clean Ta(110), ordered monolayer of the phosphonic acid C11H26NO3P (R-PO(OH)2 → RPO3H* + ½ H2, R = 11-aminoundecyl), coverage 3.72 molecules nm⁻², 2 per surface cell by rev-vdW-DF2 (remark: this kind of calculation missed its lab check; such changes were mostly too negative; its size may be too small, as electrons may leak into the layer) -> change in work function on coating -3.23 eV
adsorbate-free MgO(100), ordered monolayer of the thiol C10H5F17S (R-SH → RS* + H*, R = 1H,1H,2H,2H-perfluorodecyl, H* on a surface anion), coverage 3.25 molecules nm⁻², 2 per surface cell by optB88-vdW on rev-vdW-DF2 geometries (remark: this kind of calculation missed its lab check; such changes were mostly too negative; protons moved, so the layer isn't quite the equation's product) -> change in work function on coating (the step in the vacuum level, with no band bending) 1.74 eV